Simulation summary

r²SCAN gives cobalt platinum nickel silicide (CoPt$_2$NiSi$_4$) in Pm a density of states within about 0.2 eV of the Fermi energy of 0.278 states/eV per atom.
r²SCAN gives Rh in Fm-3m a density of states within about 0.2 eV of the Fermi energy of 1.283 states/eV per atom and a Fermi velocity averaged over the Fermi surface of 6.241 10⁵ m/s.
GGA-PBE gives intermetallic BaHg in Pm$\bar{3}$m (+2% biaxial strain in the (001) plane, other dimensions held) a density of states within about 0.2 eV of the Fermi energy of 0.748 states/eV per atom, a Fermi velocity averaged over the Fermi surface of 6.171 10⁵ m/s and an average in-plane stress (σ$_{xx}$ + σ$_{yy}$)/2 (tensile > 0) of 1.035 GPa.
GGA-PBE gives platinum cobalt oxide (PtCoO$_2$) in R$\bar{3}$m a density of states within about 0.2 eV of the Fermi energy of 0.205 states/eV per atom.
GGA-PBEsol predicts that B20 NiSi in P213 has a density of states within about 0.2 eV of the Fermi energy of 0.350 states/eV per atom.
optB88-vdW predicts that Hf$_2$GeSiTe$_2$ in P$\bar{4}$m2 (+1% biaxial strain in the (001) plane) (remark: doubtful) has a density of states within about 0.2 eV of the Fermi energy of 0.115 states/eV per atom.
LDA predicts that Mo (molybdenum) has a density of states within about 0.2 eV of the Fermi energy of 0.619 states/eV per atom, a Fermi velocity averaged over the Fermi surface of 8.157 10⁵ m/s, a Voigt–Reuss–Hill shear modulus of 128.7 GPa, a Hill-averaged Young's modulus of 336.5 GPa, an elastic constant C$_{11}$ of 511.6 GPa and an elastic constant C$_{12}$ of 180.6 GPa. Measurements on it find a shear modulus of 121 GPa (bcc), a Young's modulus of 324 GPa (wire), a C11 of 441 GPa (single crystal, 293 K) and a C12 of 176 GPa (single crystal, 293 K, ultrasonic).
GGA-PBEsol gives cubic europium titanate (+1.5% biaxial strain in the (001) plane) (remark: doubtful) a density of states within about 0.2 eV of the Fermi energy of 0.769 states/eV per atom and a spin polarisation of the electronic states near the Fermi level of 74.02 %.